| Formula | Case | Theory | Remark | Migration barrier of the pair of substitutional Mo and a vacancy on Ru sites (along [2-1-10]) [eV] | Migration barrier of the pair of substitutional Mo and a vacancy on Ru sites (along [01-10]) [eV] |
|---|---|---|---|---|---|
| Mo diffusion along the coincidence interface of Ru(0001) with O-terminated α-quartz SiO2(0001) | coincidence-site match of 13:4 surface cells, θ = 13.9°, SiO2 strain -0.9%, -0.9% | r2SCAN | this method missed its lab check; an idealized interface; a lower path may exist | 2.83 | 2.83 |